Calculated properties

With DD-PBE0 on HSE06 geometries, we obtain for the vacancy-Ga pair (V_Al–Ga_Al) in wurtzite AlN (space group P6_3mc) (charge -2, spin 1/2, about Cs symmetry, nucleus: Al with 4 N at 1.80 to 1.93 Å, 3.8 Å from the atom with the most spin, mean of 2 alike) (remark: the isotropic part lacks core polarization) an isotropic ²⁷Al HFCC of -1.52 MHz and a b(²⁷Al) = (A_∥ − A_iso)/2 of 0.32 MHz.
Calculations on Hf on Al's site next to a vacancy of O in α-Al2O3 (space group R-3c) (charge -2, spin 1/2, about C1 symmetry, nucleus: Al with 3 O at 1.78 to 1.88 Å, 2.57 Å from the atom with the most spin) with PBEsol on HSE06 geometries (remark: the isotropic part lacks core polarization) yield an isotropic ²⁷Al HFCC of 100 MHz and a b(²⁷Al) = (A_∥ − A_iso)/2 of 4.90 MHz.